Simulation summary

| Formula | Case | Functional | B-O distance (bond to the leaving group) [Å] | Magnitude of the imaginary frequency [cm-1] | B-O distance (forming bond) [Å] | Angle between the forming bond and the bond to the leaving group [degrees] |
|---|---|---|---|---|---|---|
| first transition state in the aqueous cleavage of the B-O bond of B(OH)2-OSi(OH)3 (a cluster model of borosilicate glass) by acid hydrolysis with H3O⁺ | 6 further explicit waters, etchant at 1 mol/L, associative path; at this point: B-O forms | B3LYP-D4/C-PCM | 1.385 | 214 | 2.044 | 99 |